Calculated properties

RaSr2Mn2Si4O14 [C2, #5]
functional: r2SCAN+U
C11: 180 GPa
C12: 69.0 GPa
C13: 60.1 GPa
C22: 218 GPa
C23: 60.8 GPa
C33: 169 GPa

AgAl2 [P4/nmm, #129]
functional: r2SCAN
real part of the dielectric function at 633 nm: -34
imaginary permittivity ε″ at 633 nm: 53

CdS2O6F2 [P-3]
functional: r2SCAN+rVV10
ΔE(VB1–VB2): 0.03 eV

CuCd(SeO3)2 [P21/c]
functional: r2SCAN
incompressibility: 42 GPa

Sn2AsP [R-3m]
functional: r2SCAN
ΔEf: -0.02 eV per atom

SrNiCu3 [Cmcm]
functional: r2SCAN
DOS at the Fermi level: 0.44 per eV per atom

La2Rh3As [R-3m, #166]
functional: r2SCAN
abs. cross section per particle volume (small sphere in water, 400–700 nm): 15 μm²/μm³
abs. cross section per particle volume (small sphere in water, 700–1350 nm): 5.1 μm²/μm³

RbNaNiP2 [Cmcm, #63]
functional: r2SCAN
effective mass of electrons: 1.30 m_0

Li4RuPdGa2 [P-4m2, #115]
functional: r2SCAN
R(450 nm): 59 %
R(550 nm): 63 %
R(633 nm): 68 %
R(650 nm): 68 %

BaAg2TiF8 [P2/m, #10]
functional: r2SCAN
effective mass of electrons: 9.50 m_0

HoCoGe2 [Cmcm, #63]
functional: r2SCAN
electron occupation of the 5d subshell per holmium atom: 2.2
mean energy of the filled holmium 5d states measured from the Fermi level: -2.91 eV
electron occupation of the 3d subshell per cobalt atom: 8.0
mean energy of the filled cobalt 3d states measured from the Fermi level: -1.64 eV
electron occupation of the 4s subshell per germanium atom: 1.3
mean energy of the filled germanium 4s states measured from the Fermi level: -9.22 eV

MnPd4Sb [C2/m, #12]
functional: r2SCAN
average volume per atom: 15.9 Å3/atom